Computed values

| formula | symmetry | case | theory | remark | ΔHf [eV per atom] | measured |
|---|---|---|---|---|---|---|
| Ir8Ga | I4/mmm | - | r2SCAN | - | 0.00 | - |
| MnCo2Ni5 | Cmmm | - | MACE-MPA-0 (machine-learned potential) | - | -0.01 | - |
| Au4InSn2Sb | I4/mmm | - | r2SCAN+rVV10 | - | -0.10 | - |
| ordered Ti2CTe0.5Se0.5 | P-6m2 | - | r2SCAN | - | -1.06 | - |
| In5GaN4Sb2 | Pmm2 | - | PET-MAD-S 1.6 (machine-learned potential) | - | -0.06 | - |
| TaSiP | P4/nmm | - | LDA | - | -0.72 | - |
| ordered AgGaS0.5Te1.5 | Pm | P1-ordered, unlike-pair fraction 50% | PET-OMAD-S (machine-learned potential) | - | -0.18 | - |
| Pd3Pt2Ni3 | R3m | ferromagnetic | rMS-RPBEl | doubtful: it includes the strain energy of another functional's geometry | -0.06 | - |
| CoNi | Pnma | - | r2SCAN+rVV10 | doubtful: it includes the strain energy of another functional's geometry | -0.03 | - |
| In5N2As2Sb | R3m | - | PBEsol | - | 0.16 | - |
| In2GeS4 | I-4m2 | - | r2SCAN+rVV10 | doubtful: it includes the strain energy of another functional's geometry | -0.53 | - |
| LiReO4 | I41cd | - | r2SCAN | - | -2.00 | LiReO4 (phase not stated): formation enthalpy -253.4 kcal/mol (298 K) |
| Li2InICl2 | I-42m | - | LDA | - | -1.51 | - |
| ordered Ba1.5Sr0.5SiO4 | Amm2 | - | HSE06 | - | -2.80 | - |
| C10H8N2 | P21/c | - | MS-PBEl | doubtful: it includes the strain energy of another functional's geometry | 0.11 | - |
| ordered Mg0.125Cd0.875Te | I-42m | - | PBEsol | - | -0.43 | - |
| MgLuCu2 | Fm-3m | - | LDA | - | -0.19 | - |
| Pd4Zn3Al | I4/mmm | - | r2SCAN+SOC | - | -0.67 | - |
| Pd9CoSn2 | P4/mmm | - | PBEsol | - | -0.31 | - |
| Ba2Zr2N5 | P4/mmm | - | LDA | - | -1.05 | - |
| Sc4GeSe3 | P2/c | - | OFR2 | doubtful: it includes the strain energy of another functional's geometry | -1.58 | - |
| AgCu5 | R32 | - | r2SCAN | - | 0.09 | - |
| PbHgSe2 | R-3m | - | HSE06 | doubtful: it includes the strain energy of another functional's geometry | -0.34 | - |
| Cr4GaTe4Se4 | F-43m | - | MS1 | doubtful: the run may have ended in a false, metastable or unconverged electronic or spin state | -0.23 | - |
| FeAs | I41md | - | MS1 | - | -0.04 | FeAs (westerveldite, Pnma): formation enthalpy -43.51 kJ/mol (298.15 K) |
| Fe4Co2PdNi | P4mm | - | PBEsol | - | 0.01 | - |
| CdS | P42/mnm | - | BEEF-vdW | - | -0.66 | CdS (greenockite, P63mc): formation enthalpy -161.9 kJ/mol, or -0.839 eV/atom (298.15 K) |
| Zn5Hg2Se7 | R3m | - | PBEsol | - | -0.51 | - |
| ordered Hg0.6Cd0.4Te | R-3m | - | r2SCAN | - | -0.17 | - |
| TaW3S5Te3 | P3m1 | - | LDA | doubtful: it includes the strain energy of another functional's geometry | -0.69 | - |
| KDyO2 | R-3m | - | r2SCAN | - | -2.94 | - |
| Au7Ag2In2 | C2/m | - | r2SCAN | - | -0.10 | - |